Simulation summary

At the DFT (r2SCAN) level, TiZrPb₂O₆ [I4mm] shows a ΔHf of -2.66 eV per atom.
According to PET-OMAD-S (machine-learned potential), ZrHf₃CAs₃ [Amm2] has a ΔHf of -0.97 eV per atom.
At the optB88-vdW level, HfTaSi [Ima2] (remark: doubtful: it includes the strain energy of another functional's geometry) shows a ΔHf of -0.56 eV per atom.
According to PET-OMat-S (machine-learned potential), ZrSSe [P2/m] (remark: doubtful: it includes the strain energy of another functional's geometry) has a ΔHf of -1.45 eV per atom.